First-principles data

C2H2(ads) → 2 CH(ads) on Ni(111) / rev-vdW-DF2 (remark: not checked against measurements) / reaction energy at infinite separation of the adsorbed species: 0.32 eV
Si dangling bond with two C back-bonds and one N back-bond near the nitridated SiO$_{2}$/4H-SiC(11$\bar{2}$0) interface, 0.6 Å into the 4H-SiC from interface 1, total charge 0, reaction: Si-H + NH3 → Si-NH2 + H2 / HISS (remark: one path at one site in one model; not checked against measurements) / reaction energy (negative = exothermic): -0.62 eV